compound  system  theory  remark  decrease in IR intensity per cell (single-line equivalent, matched by peak height) [km/mol]
α-cristobalite SiO2(101) with a single-silanol density of 4.9 nm⁻²  loss peak (mostly the O-H stretch of weakly hydrogen-bonded OH bonded to Si; the lower in wavenumber of 2 such) in the infrared difference spectrum (after less before, reacting groups only, field normal to the surface, 20 cm-1 line width) of the step O-SiMe3* + HfCl4 → O-HfCl3* + SiMe3Cl (earlier: SiMe3(NMe2) binds at O-H and loses NMe2 as HNMe2), 1.6 nm² cell  r²SCAN+rVV10  not checked against measurements; the product may have lower forms  15